formula; space group; system; functional; remark; result
α-quartz SiO2; P3221; Mg on Si's site next to N on O's site, in its lowest form at each charge; HSE06; "the supercell may bias an open shell's anisotropy; depends on the cell's size; not checked against measurements"; "CTL (+2/+1) referenced to the valence band edge, cell volume changed hydrostatically by -1.5% 2.081 eV; CTL (+2/+1) referenced to the valence band edge, cell volume changed hydrostatically by +1.5% 2.244 eV; defect level E(+2/+1) − Ev, (001) biaxial strain of -2% 2.075 eV; defect level E(+2/+1) − Ev, (001) biaxial strain of +2% 2.327 eV; CTL (+2/+1) from the valence band edge at -1% strain, [100] uniaxial loading, most favourable orientation 2.151 eV; CTL (+2/+1) from the valence band edge at +1% strain, [100] uniaxial loading, most favourable orientation 2.189 eV"
scission of surface-bound RuCl2(CO)3 into surface-bound RuCl2(CO)2 and CO on Ru(0001) predosed with Zn to 15.7 atoms/nm²; -; periodic surface cell of 1.02 square nanometres; harmonic transition-state theory on r2SCAN+rVV10//rev-vdW-DF2; "the same calculation in rev-vdW-DF2 missed its lab check on clean surfaces' barriers; it may split as it lands; may be too fast, as any rise to the separated fragments isn't counted"; "lg(k_fwd/s⁻¹) at 200 °C 1.7; lg(k_fwd/s⁻¹) at 300 °C 3.7; lg(k_fwd/s⁻¹) at 400 °C 5.1"
non-crystalline In–Ga–Zn oxide with [In]:[Ga]:[Zn] = 5:1:6; -; "In atom (neighbours O at 2.04, 2.08, 2.12, 2.25 and 2.25 Å; nearest metal Zn at 3.03 Å; 4.82 Å from the defect) at an O vacancy holding one H (charge 0; as H on metal; the missing O was bonded to 2 In and 2 Zn; nearest metals In at 1.6 Å, In at 2.1 Å, Zn at 2.3 Å, Zn at 3.1 Å and Zn at 3.5 Å)"; LAK on r2SCAN geometries; "a learned potential made the glass; it may ionize in a larger cell; this form is never the stable one in HSE06"; "local s spin magnetization inside the PAW sphere 0.003 electrons; atomic p spin population (PAW sphere) 0.002 electrons; nd↑ − nd↓ in the atom's PAW sphere 0.000 electrons"
aqueous [Ga(C3H2O4)3]³⁻; -; "octahedral, singlet, ligand bound by 6 carboxyl O; ligand, in any protonation state: malonate"; B3LYP-D4/C-PCM with no outer waters; -; "zero-point energy 431.4 kJ/mol; coordination number of the Ga center 6"
amorphous InGaO_x (In/Ga = 1/5); -; "O atom (bonded to 3 Ga; 3.61 Å from the defect) at interstitial H (charge -1; as H on metal; nearest metals Ga at 1.7 Å, Ga at 1.8 Å, Ga at 2.7 Å, Ga at 3.2 Å and Ga at 3.2 Å)"; HSE06 on r2SCAN geometries; "such values missed their lab check; a learned potential made the glass; usually not the lowest form at this charge"; electric quadrupole coupling constant C_Q of the O-17 nucleus 5.31 MHz
single Ca interstitial in borosilicate glass containing four B per 15 Si atoms; -; charge +1, Fermi level at the gap centre, ⟨lowest-energy site⟩ averaged over the simulation cells; r2SCAN; "not checked against measurements; the glass is a bond-switching model; charge or spin leaves the guest in some cells"; "solution energy relative to bulk Ca -0.64 eV; solution energy relative to an isolated Ca atom -2.75 eV"
Co atom dissolved interstitially in amorphous Al2SiO5; -; charge state 0, averaged over cells; r2SCAN; "not checked against measurements; a learned potential made the glass; an electronic state is unsure"; barrier to diffuse 10 Å from its lowest-energy site 1.67 eV
magnesium-doped 3C-SiC (F-43m) with [Mg_Si] = 7.6×10²⁰ cm⁻³ (1.56% of that sublattice); -; periodic charge-neutral doping, pristine r2SCAN lattice constants, SOC not included; r2SCAN; not checked against measurements; "band velocity relative to the undoped band's, corrected for the dopant array's band folding, valence band, at the level one hole per dopant would reach 0.82; unfolded valence-band spectral weight retained at the filling level for one hole per dopant atom 69 %; valence-band weight on Mg at the depth one hole per dopant would empty the band to 1.1 %; percentage of valence-band character on the replaced atom in the pristine host at the Fermi energy set by one hole per dopant 0.4 %"
the aqueous cleavage of the Si-N bond of Si(CH3)2(NH2)-NHSiH3 (a cluster model of SiCN) by HO2⁻ (keeping its O-O bond); -; 3 further explicit waters, etchant at 1 mol/L, associative path; r2SCAN-D4/SMD//B3LYP-D4; this method missed its lab check; "ΔG(separated reactants → reactant complex) at 25 °C 6.6 kJ/mol; Gibbs energy of activation Δ‡G for TS1 measured from the isolated reactants (formation of the Si-O bond, 25 °C) 61.2 kJ/mol; Gibbs energy of the addition intermediate at 25 °C measured from the isolated reactants 48.1 kJ/mol; ΔG‡ of the second TS (Si–N scission with H transfer, 25 °C) measured from the separated reactants 66.0 kJ/mol; product-complex free energy at 25 °C, referenced to the free reactants -8.9 kJ/mol"
monoclinic ZrO2; P21/c; Nb on Zr's site next to Y on Zr's site, charge +1, spin 1/2, about C1 symmetry, nucleus: O with 1 Nb at 1.89 Å, 1 Zr at 2.23 Å and 1 Y at 2.24 Å, 2.86 Å from the atom with the most spin; r2SCAN on HSE06 geometries; in a test radical the isotropic part was over 25% off the all-electron value; "isotropic hyperfine parameter a for ¹⁷O -6.50 MHz; electron–nuclear dipolar coupling constant T for ¹⁷O (A∥ = A_iso + 2T) -5.92 MHz"
InAs (001) (beta2(2x4) reconstruction, otherwise clean); -; "reaction PH3(g) + CH3* → PH2* + CH4(g) (exchange with a surface group; the molecule's H atom bonds to the surface group's C atom, and the rest of the molecule stays on the surface) at a surface In atom at the trench's edge, co-adsorbed H on an adjacent As, slab supercell with 2.96 nm² surface area per side"; RPBE//r2SCAN+rVV10; not checked against measurements; "pre-reaction adsorption energy, negative when bound -0.08 eV; reaction energy with both reactants and products at infinite separation -0.41 eV; energy change from the separated reactants to the separated products, at the energetically preferred site found -0.82 eV; energy of the adsorbed products relative to the separated reactants, before desorption -0.28 eV; energy of desorption of the gaseous product -0.13 eV"
cubic In1 P1; F-43m, No. 216; In-site Be impurity at the Lomer edge dislocation with P core, Burgers vector 1/2⟨110⟩, line along ⟨110⟩, glide plane (001), core structure: 5/7 ring, one defect per 16.7 Å of line; HSE06 on r2SCAN geometries; "not checked against measurements; the crystal between the cell's cores is strongly sheared"; "lowest-formation-energy charge state in the dislocation core, EF at midgap -1 e; thermodynamically stable defect charge state in bulk, midgap Fermi level -1 e"
clean Si0.5Ge0.5(100)-p(2×2) with buckled dimers; -; Cl atom (bonded to Si, and to Si of the surface) of intact adsorbed Si2Cl6, at a coverage of 0.82/nm²; HSE06 ΔSCF on r2SCAN+rVV10 geometries; "not checked against measurements; one random arrangement of the alloy; at best metastable, as a reacted form is lower"; Cl 2p3/2 core-level shift (CLS) from the line of Cl bound to Si in gas-phase Si2Cl6 -1.82 eV
Ge(100)-(2×1):H with one H bonded to each Ge of every dimer; -; "band of the rock of CH3 bonded to C (mixed with the rock of CH2 bonded to C and N; the 2nd highest in wavenumber of 3 such; one mode per cell) at the reacting site after the step Ge-H* + Hf(NEtMe)4 → Ge-Hf(NEtMe)3* + HNEtMe, slab model with a cell area of 1.3 nm²"; PBEsol; "not checked against measurements; the product may have lower forms; rough, from few k-points"; absolute IR intensity A per cell (E ∥ surface, both directions summed) 3.4 km/mol
Si(111), with one OH on each top Si atom; -; ordered monolayer of the aminosilane C22H49NSi (O-H* + R-SiMe2(NMe2) → O-SiMe2R* + HNMe2, R = octadecyl), coverage 3.13 molecules nm⁻², 2 per surface cell; rev-vdW-DF2; not checked against measurements; "reaction energy per molecule relative to the uncoated surface and gas-phase molecules (negative = favorable) -1.72 eV; area-normalised energy of reaction between the uncoated substrate and the vapour (negative when exothermic) -5.4 eV/nm²"
4H-SiC; -; carbon-site oxygen complexed with silicon-site titanium, 4H polytype, charge -1, spin 1/2, on the hexagonal site of C and the quasi-cubic site of Si, about Cs symmetry, nucleus: Si with 3 C at 1.88 to 1.93 Å and 1 Ti at 2.61 Å, 2.61 Å from the atom with the most spin; PBEsol on HSE06 geometries; the isotropic part lacks core polarization; "isotropic hyperfine interaction with the ²⁹Si nucleus 46.5 MHz; ²⁹Si anisotropic HFCC A_aniso (A∥ = A_iso + 2A_aniso) 3.80 MHz"
MoI4 on Mo3Si(110) with Si termination and an Mo precoverage of 17.7 per nm²; -; periodic surface cell of 1.35 square nanometres; RPBE//rev-vdW-DF2; "the same calculation in rev-vdW-DF2 missed its lab check on clean surfaces; an adsorbed state may be short-lived; it may split as it lands"; surface binding energy of the adsorbate, Eb (negative if bound) -5.07 eV
amorphous GaZnO_x (Ga/Zn = 1/2); -; Ga atom (bonded to 4 O at 1.77 to 1.91 Å), defect-free quenched configuration #5; r2SCAN with semicore states; "such values missed their lab check; a learned potential made the glass"; ⁷¹Ga quadrupolar coupling constant C_Q -23.3 MHz
hexagonal La2O3(0001) hydroxylated to 10.0 OH groups/nm²; -; "surface O atom (bonded to H and 3 La; 0.3 Å below the adsorbate-free surface's top heavy atom; one of 2 alike) beside reacted SiCl4 (split into Cl3Si (on O) and Cl (on La)), at a coverage of 0.83/nm²"; r2SCAN ΔSCF on r2SCAN+rVV10 geometries; "its lab check passed, but had no case like this; one of several forms of this termination; the surface is metastable, as it has a lower form; other products may be lower; a little less sure, as it converged slowly"; binding energy Eb of the oxygen 1s level with respect to the vacuum level of the surface without adsorbates (calibrated to one measured line) 534.18 eV
the aqueous oxidation of the Ge-Si bond of GeH3-SiH3 (a cluster model of SiGe) by peracetic acid with HF; -; 3 further explicit waters, etchant at 1 mol/L, its parts already together, one-step oxidation; r2SCAN-D4/SMD//B3LYP-D4; "this method missed its lab check; the change with temperature is unreliable; ωB97M-V's barriers for Ge and SiGe are far above those from measured etch rates"; log10 of the per-bond transition state theory rate in s⁻¹ at 80 °C with 1 M preformed etchant complex 0.4
gas-phase dissociative electron attachment e⁻ + Y(NEtMe)2(OH) → Y(NEtMe)2⁻ + OH; -; -; ωB97M-V//ωB97X-D3(BJ); not checked against measurements; minimum energy thermochemically required for the reaction at 0 K 4.75 eV
Al7BN8; Cm; Br on N's site, an ordered alloy, on the 2a site with 1 B + 3 Al neighbours at a mean 1.83 Å; DD-RSH-CAM; this charge state isn't settled; "r_min(Br–Al), charge state q = +2 2.31 Å; distance of the Br atom from the lattice site, charge +2 0.15 Å; r_min(Br–Al), charge state q = 0 2.31 Å; distance of the Br atom from the lattice site, charge 0 0.06 Å; r_min(Br–B), charge state q = -2 1.88 Å; distance of the Br atom from the lattice site, charge -2 1.78 Å"
O1 Zn1; -; oxygen-site nitrogen, neutral defect, S = 1/2, concentration 1 × 10²⁰ cm⁻³, directionally averaged; HSE06 (partly with r2SCAN force constants) + T-matrix and Boltzmann transport; "the same calculation in r2SCAN missed its lab check; leaves out scattering by the defect's spin or reorientation; the change in the bonds probably reaches beyond the atoms calculated"; "κ_lat(200 K) 53.0 W/(m K); κ_lat(400 K) 27.7 W/(m K); κ_lat(600 K) 18.2 W/(m K)"
regular Si–O bond, near-interface, SiO2 on Ge(001); -; 1.8 Å into the amorphous SiO2 from interface 1, total charge 0, reaction: Si-O + H2 → Si-H + H-O; r2SCAN+rVV10; "one path at one site in one model; may include a change elsewhere in the stack; not checked against measurements"; "energy of the initial state with respect to the neutral site plus free H2 -0.15 eV; ETS − E(site⁰) − E(H2, gas) 2.28 eV; EFS − E(site⁰) − E(H2, gas) 1.09 eV"